Simulation summary

single W adatom on Cu(111) with Ni in a quarter of its top layer by DFT-PBEsol (remark: not checked against measurements; the added element's arrangement is assumed) => E_a for hopping along the fast-diffusion direction 0.838 eV, energy barrier for the exchange mechanism with a surface atom 0.982 eV